{"compound": "Zn2PtPd3Ca4", "space_group": "C2, #5", "method": "HSE06", "volume [Å³ per atom]": 21.6}
{"compound": "Ni2IrRu7", "space_group": "P3m1, #156", "method": "PBEsol", "volume [Å³ per atom]": 12.9}
{"compound": "GaNaCl3Br", "space_group": "Cm, #8", "system": "Cm-ordered, unlike-pair fraction 50%", "method": "PBEsol", "volume [Å³ per atom]": 29.3}
{"compound": "TaVSi2As2", "space_group": "P4mm", "system": "+3.6% biaxial strain in the (110) plane", "method": "PBEsol", "volume [Å³ per atom]": 15.9}